First-principles data

Q: What does HSE06 on r2SCAN geometries give for an O atom (bonded to 2 Ga and 2 Zn; 2.92 Å from the defect) at an O vacancy holding two H (charge +2; as one H on metal and a hydroxyl; the missing O was bonded to 3 Ga and 1 Zn; nearest metals Ga at 1.8 Å, Ga at 2.0 Å, Ga at 2.4 Å, Zn at 2.7 Å and Ga at 3.5 Å) in amorphous indium gallium zinc oxide with an atomic ratio of In:Ga:Zn = 1:4:1 (remark: such values missed their lab check; a learned potential made the glass)?
A: The ¹⁷O quadrupole coupling C_Q (eQV_zz/h) is 3.21 MHz.

Q: What does r²SCAN give for an O atom (neighbours Ga at 1.88 Å (which has 4 O), Ga at 1.94 Å (3 O), Ga at 1.94 Å (5 O), Zn at 2.47 Å (5 O); 2.66 Å from the defect) at interstitial H (charge -1; as H on metal; nearest metals Ga at 1.5 Å, Zn at 2.1 Å, Ga at 2.5 Å, Ga at 2.8 Å and Ga at 2.9 Å) in a-GaZnO (Ga:Zn = 5:1) (remark: such values missed their lab check; a learned potential made the glass; usually not the lowest form at this charge)?
A: The ¹⁷O quadrupole coupling C_Q (eQV_zz/h) is 3.90 MHz and the electric-field-gradient (EFG) asymmetry η is 0.27.

Task: estimate the r2SCAN with semicore states result for an O atom (bonded to 3 Ga at 1.81 to 1.99 Å) in a-InGaO (In:Ga = 1:5) (defect-free quenched configuration #4) (remark: such values missed their lab check; a learned potential made the glass; the sign means little, as η is near 1).
Answer: ¹⁷O quadrupole coupling C_Q (eQV_zz/h) 5.50 MHz

Q: What does HSE06 on r2SCAN geometries give for an O atom (bonded to 2 In and 1 Ga; 3.10 Å from the defect) at interstitial H (charge +1; as a hydroxyl; nearest metals Ga at 2.4 Å, Ga at 2.5 Å, Ga at 2.9 Å, Ga at 2.9 Å and In at 3.4 Å) in amorphous indium gallium zinc oxide with an atomic ratio of In:Ga:Zn = 2:3:1 (remark: such values missed their lab check; a learned potential made the glass)?
A: The ¹⁷O quadrupole coupling C_Q (eQV_zz/h) is 4.53 MHz.

Task: estimate the LAK on r2SCAN geometries result for an O atom (bonded to 1 In and 1 Ga; 2.41 Å from the defect) at interstitial H (charge +1; as a hydroxyl; nearest metals In at 2.5 Å, Ga at 2.6 Å, In at 2.7 Å, In at 2.7 Å and In at 2.7 Å) in amorphous indium gallium zinc oxide with an atomic ratio of In:Ga:Zn = 3:1:1 (remark: such values missed their lab check; a learned potential made the glass).
Answer: ¹⁷O quadrupole coupling C_Q (eQV_zz/h) 4.36 MHz

Task: estimate the r2SCAN with semicore states result for an O atom (bonded to 1 In, 1 Ga and 2 Zn at 1.94 to 2.14 Å) in amorphous indium gallium zinc oxide with an atomic ratio of In:Ga:Zn = 2:1:3 (defect-free quenched configuration #6) (remark: such values missed their lab check; a learned potential made the glass; the sign means little, as η is near 1).
Answer: ¹⁷O quadrupole coupling C_Q (eQV_zz/h) 3.99 MHz

Task: estimate the LAK on r2SCAN geometries result for an O atom (bonded to 1 In and 3 Zn; 2.67 Å from the defect) at an O vacancy holding two H (charge +2; as one H on metal and a hydroxyl; the missing O was bonded to 1 In and 3 Zn; nearest metals Zn at 1.9 Å, Zn at 2.0 Å, In at 2.2 Å, Zn at 2.2 Å and Zn at 2.8 Å) in a-InZnO (In:Zn = 1:2) (remark: such values missed their lab check; a learned potential made the glass).
Answer: ¹⁷O quadrupole coupling C_Q (eQV_zz/h) 2.18 MHz

Task: estimate the HSE06 on r2SCAN geometries result for an O atom (of a hydroxyl; neighbours Zn at 2.06 Å (which has 4 O), Zn at 2.31 Å (5 O), In at 2.42 Å (6 O); H at 0.971 Å; 0.97 Å from the defect) at an O vacancy holding two H (charge +2; as one H on metal and a hydroxyl; the missing O was bonded to 4 Zn; nearest metals Zn at 1.9 Å, Zn at 1.9 Å, Zn at 2.0 Å, Zn at 2.0 Å and Ga at 3.6 Å) in amorphous indium gallium zinc oxide with an atomic ratio of In:Ga:Zn = 5:1:6 (remark: such values missed their lab check; a learned potential made the glass).
Answer: ¹⁷O quadrupole coupling C_Q (eQV_zz/h) -6.26 MHz and electric-field-gradient (EFG) asymmetry η 0.48

Task: estimate the r²SCAN result for an O atom (bonded to 2 In and 1 Ga; to 3 In and 1 Ga without the defect; 3.60 Å from the defect) at interstitial H (charge -1; as a hydroxyl; nearest metals In at 2.5 Å, Ga at 2.6 Å, In at 2.6 Å, In at 2.7 Å and In at 3.3 Å) in a-InGaO (In:Ga = 2:1) (remark: such values missed their lab check; a learned potential made the glass; metals trap two of the electrons, and in HSE06 such forms are almost never as stable as charge +1).
Answer: ¹⁷O quadrupole coupling C_Q (eQV_zz/h) 4.31 MHz and electric-field-gradient (EFG) asymmetry η 0.74

Q: What does r²SCAN give for an O atom (bonded to 2 Ga and 2 Zn; to 2 Ga and 1 Zn without the defect; 3.59 Å from the defect) at an O vacancy (charge +2; the missing O was bonded to 2 Ga and 1 Zn; nearest metals Zn at 2.1 Å, Ga at 2.1 Å, Ga at 2.5 Å, Ga at 3.1 Å and Ga at 3.7 Å) in a-GaZnO (Ga:Zn = 1:1) (remark: such values missed their lab check; a learned potential made the glass; includes a lasting rearrangement of the glass)?
A: The ¹⁷O quadrupole coupling C_Q (eQV_zz/h) is 2.67 MHz and the electric-field-gradient (EFG) asymmetry η is 0.56.

Q: What does r²SCAN give for an O atom (bonded to 3 In; 3.05 Å from the defect) at an O vacancy (charge 0; the missing O was bonded to 3 In; nearest metals In at 1.8 Å, In at 2.0 Å, In at 2.6 Å, In at 3.5 Å and In at 3.8 Å) in amorphous In2O3 (remark: such values missed their lab check; a learned potential made the glass; the structure isn't a minimum in HSE06)?
A: The ¹⁷O quadrupole coupling C_Q (eQV_zz/h) is 5.69 MHz and the electric-field-gradient (EFG) asymmetry η is 0.08.

Q: What does r²SCAN give for an O atom (neighbours Ga at 1.89 Å (which has 4 O), Ga at 1.93 Å (3 O), Zn at 2.02 Å (5 O), In at 2.35 Å (5 O); 2.51 Å from the defect) at an O vacancy holding one H (charge +1; as H on metal; the missing O was bonded to 2 In, 1 Ga and 1 Zn; nearest metals Ga at 1.9 Å, Zn at 2.1 Å, In at 2.3 Å, In at 2.7 Å and In at 3.2 Å) in amorphous indium gallium zinc oxide with an atomic ratio of In:Ga:Zn = 3:2:1 (remark: such values missed their lab check; a learned potential made the glass; the sign means little, as η is near 1)?
A: The ¹⁷O quadrupole coupling C_Q (eQV_zz/h) is -3.21 MHz and the electric-field-gradient (EFG) asymmetry η is 0.97.

Q: What does LAK on r2SCAN geometries give for an O atom (bonded to 2 In, 1 Ga and 1 Zn; 2.96 Å from the defect) at an O vacancy with one H 3.9 Å away (charge -1; as H on metal; the missing O was bonded to 1 In and 2 Ga; the metals nearest to the vacant site are In at 1.4 Å, Ga at 1.7 Å, Zn at 2.2 Å, Ga at 2.8 Å and Zn at 3.6 Å) in amorphous indium gallium zinc oxide with an atomic ratio of In:Ga:Zn = 1:2:1 (remark: such values missed their lab check; a learned potential made the glass; metals trap two of the electrons, and in HSE06 such forms are almost never as stable as charge +1; the sign means little, as η is near 1)?
A: The ¹⁷O quadrupole coupling C_Q (eQV_zz/h) is -2.38 MHz.

Q: What does HSE06 on r2SCAN geometries give for an O atom (bonded to 1 In, 1 Ga and 1 Zn; 3.14 Å from the defect) at an O vacancy with one H 2.9 Å away (charge -1; as H on metal; the missing O was bonded to 2 In, 1 Ga and 1 Zn; the metals nearest to the vacant site are Ga at 1.6 Å, In at 1.9 Å, Zn at 2.3 Å, In at 2.3 Å and Zn at 3.0 Å) in amorphous indium gallium zinc oxide with an atomic ratio of In:Ga:Zn = 2:1:1 (remark: such values missed their lab check; a learned potential made the glass; it may ionize in a larger cell; metals trap two of the electrons, and in HSE06 such forms are almost never as stable as charge +1)?
A: The ¹⁷O quadrupole coupling C_Q (eQV_zz/h) is 5.86 MHz.

Q: What does HSE06 on r2SCAN geometries give for an O atom (bonded to 2 Ga and 1 Zn; 2.84 Å from the defect) at an O vacancy holding one H (charge +1; as H on metal; the missing O was bonded to 2 Ga and 1 Zn; nearest metals Ga at 2.1 Å, Zn at 2.3 Å, Ga at 2.4 Å, Ga at 3.0 Å and Zn at 3.2 Å) in a-GaZnO (Ga:Zn = 1:2) (remark: such values missed their lab check; a learned potential made the glass; includes a lasting rearrangement of the glass)?
A: The ¹⁷O quadrupole coupling C_Q (eQV_zz/h) is 4.29 MHz.

Q: What does LAK on r2SCAN geometries give for an O atom (bonded to 1 In, 2 Ga and 1 Zn; 2.96 Å from the defect) at interstitial H (charge -1; as H on metal; nearest metals Zn at 1.6 Å, Ga at 1.7 Å, Zn at 3.0 Å, Ga at 3.2 Å and In at 3.3 Å) in amorphous phase of InGaZnO4 (3 K/ps quench) (remark: such values missed their lab check; a learned potential made the glass; usually not the lowest form at this charge)?
A: The ¹⁷O quadrupole coupling C_Q (eQV_zz/h) is 2.51 MHz.